According to DFT-LDA, perovskite-type KTaO₃ ((111)-oriented film, +2% biaxial strain, Cm, apc ≤ bpc ≤ cpc, single-domain, 0 K, clamped) (remark: the same calculation in r2SCAN+rVV10 missed its lab check; functionals disagree on how polar it is; the cell is polar, so this may be a frozen ferroelectric's response; r2SCAN+rVV10 missed a lab check of how strain shifts anatase's soft mode; the soft mode is very sensitive to the pseudopotentials) has a polarization induced by 1 MV/cm (normal to the film, in the softer sense) of 16.59 μC/cm² and an energy density stored at 1 MV/cm (normal to the film, in the softer sense) of 6.24 J/cm³.